Calculated properties

[transition-state theory on PBEsol] single Co adatom at a type-A step edge (square microfacet) of Rh(111) (remark: the same calculation in r2SCAN+rVV10 missed its lab check on barriers; the prefactor is assumed, and may be tenfold off): per-path rate constant for interlayer exchange down the step at 25 °C = 5800 s⁻¹, per-path rate constant for interlayer exchange down the step at 100 °C = 330000 s⁻¹, per-path rate constant for interlayer exchange down the step at 250 °C = 3.3e+07 s⁻¹, per-path rate constant for interlayer exchange down the step at 400 °C = 4.3e+08 s⁻¹
[transition-state theory on r2SCAN+rVV10 with PBEsol's prefactor] single Au atom adsorbed at the B step edge (triangular microfacet) of Zr(0001) (remark: this method missed its lab check on barriers; the slab's magnetism may be an artefact; the prefactor is assumed, and may be tenfold off): per-path rate constant for interlayer exchange down the step at 25 °C = 57000 s⁻¹, per-path rate constant for interlayer exchange down the step at 100 °C = 1.7e+06 s⁻¹, per-path rate constant for interlayer exchange down the step at 250 °C = 8.4e+07 s⁻¹, per-path rate constant for interlayer exchange down the step at 400 °C = 7.2e+08 s⁻¹
[transition-state theory on PBEsol] a single Au adatom at a close-packed step of V(110) (remark: the same calculation in r2SCAN+rVV10 missed its lab check on barriers; a lower route may have been missed; the prefactor is assumed, and may be tenfold off): per-path rate constant for interlayer exchange down the step at 25 °C = 45000 s⁻¹, per-path rate constant for interlayer exchange down the step at 100 °C = 1.4e+06 s⁻¹, per-path rate constant for interlayer exchange down the step at 250 °C = 6.6e+07 s⁻¹, per-path rate constant for interlayer exchange down the step at 400 °C = 5.7e+08 s⁻¹
[transition-state theory on PBEsol] single Zr atom adsorbed at the B step edge (triangular microfacet) of Ti(0001) (remark: the same calculation in r2SCAN+rVV10 missed its lab check on barriers; the prefactor is assumed, and may be tenfold off): per-path rate constant for interlayer exchange down the step at 25 °C = 1.3e+06 s⁻¹, per-path rate constant for interlayer exchange down the step at 100 °C = 2e+07 s⁻¹, per-path rate constant for interlayer exchange down the step at 250 °C = 4.5e+08 s⁻¹, per-path rate constant for interlayer exchange down the step at 400 °C = 2.5e+09 s⁻¹
[transition-state theory on PBEsol with r2SCAN+rVV10's prefactor] single Ta adatom at a type-A step edge (square microfacet) of Re(0001) (remark: the same calculation in r2SCAN+rVV10 missed its lab check on barriers; the prefactor is assumed, and may be tenfold off): per-path rate constant for interlayer exchange down the step at 25 °C = 83 s⁻¹, per-path rate constant for interlayer exchange down the step at 100 °C = 10000 s⁻¹, per-path rate constant for interlayer exchange down the step at 250 °C = 2.4e+06 s⁻¹, per-path rate constant for interlayer exchange down the step at 400 °C = 5e+07 s⁻¹
[transition-state theory on r2SCAN+rVV10] single Cr adatom at a type-A step edge (square microfacet) of Al(111) (remark: this method missed its lab check on barriers; the prefactor is assumed, and may be tenfold off; only a scale, as the barrier is under 3 kT): per-path rate constant for interlayer exchange down the step at 100 °C = 1.5e+11 s⁻¹, per-path rate constant for interlayer exchange down the step at 250 °C = 3.2e+11 s⁻¹, per-path rate constant for interlayer exchange down the step at 400 °C = 4.9e+11 s⁻¹
[transition-state theory on r2SCAN+rVV10] single Ti adatom at a type-A step edge (square microfacet) of Os(0001) (remark: this method missed its lab check on barriers; the program warned about an electronic state; the prefactor is assumed, and may be tenfold off): per-path rate constant for interlayer exchange down the step at 25 °C = 2.1e-05 s⁻¹, per-path rate constant for interlayer exchange down the step at 100 °C = 0.061 s⁻¹, per-path rate constant for interlayer exchange down the step at 250 °C = 550 s⁻¹, per-path rate constant for interlayer exchange down the step at 400 °C = 86000 s⁻¹
[transition-state theory on PBEsol] single In atom adsorbed at the B step edge (triangular microfacet) of Pd(111) (remark: the same calculation in r2SCAN+rVV10 missed its lab check on barriers; the program warned about an electronic state; the prefactor is assumed, and may be tenfold off): per-path rate constant for interlayer exchange down the step at 25 °C = 1.5e+06 s⁻¹, per-path rate constant for interlayer exchange down the step at 100 °C = 2.3e+07 s⁻¹, per-path rate constant for interlayer exchange down the step at 250 °C = 5.4e+08 s⁻¹, per-path rate constant for interlayer exchange down the step at 400 °C = 3.1e+09 s⁻¹
[transition-state theory on PBEsol with r2SCAN+rVV10's prefactor] single Co adatom at a type-A step edge (square microfacet) of Au(111) (remark: the same calculation in r2SCAN+rVV10 missed its lab check on barriers; the prefactor is assumed, and may be tenfold off; only a scale, as the barrier is under 3 kT): per-path rate constant for interlayer exchange down the step at 100 °C = 1.1e+11 s⁻¹, per-path rate constant for interlayer exchange down the step at 250 °C = 2.4e+11 s⁻¹, per-path rate constant for interlayer exchange down the step at 400 °C = 3.8e+11 s⁻¹